We ran r2SCAN on Zr3Ga2 (space group P4/mbm, No. 127) and found that its heat of formation is -0.62 eV per atom. We ran r2SCAN+rVV10 on Na2RuBr6 (space group R-3, No. 148) and found that its total magnetic moment per atom is 0.22 μB/atom. We ran LC-ωPBE on ZnAs2Te (space group R3m) (+1% biaxial strain in the (0001) plane) and found that its theoretical direct band gap is 4.759 eV. We ran optPBE-vdW on CoNi2Pd2 (space group I4/mmm, No. 139) and found that its volume is 12.9 Å3/atom. When MnTiBr6 (space group R-3) is calculated with PBEsol+SOC, the total magnetic moment per atom is 0.62 μB/atom. When CaZnSn (space group P63/mmc) is calculated with r2SCAN, the DOS near E_F (about ±0.2 eV) is 0.170 states/eV per atom. We ran SevenNet-l3i5 (machine-learned potential) on Fe6InSi (space group R-3m, No. 166) and found that its min. optical phonon freq. at Γ (imag. as negative) is 79.51 cm^-1. We ran PBEsol on COTe (space group R3m, No. 160) (remark: doubtful: it includes the strain energy of another functional's geometry) and found that its heat of formation is 0.03 eV per atom. When MoWGe4 (space group Cmmm) (at 4 GPa) is calculated with PBEsol, the volume is 14.6 Å3/atom. When LiScSe2 (space group P3m1, No. 156) is calculated with HSE06, the theoretical direct band gap is 3.143 eV and the directional harmonic mean hole mass ⟨1/m_h*⟩⁻¹ is 0.397 m_0. We ran PBEsol+SOC on Na6CdSn2 (space group C2/m, No. 12) (under an applied pressure of 4 GPa) and found that its DOS near E_F (about ±0.2 eV) is 0.167 states/eV per atom. We ran WC on CoAl (space group P2_13, No. 198) and found that its theoretical energy band gap is 0.00 eV. As measured, CoAl (Pm-3m) has a band gap of 0 eV (metallic, no gap).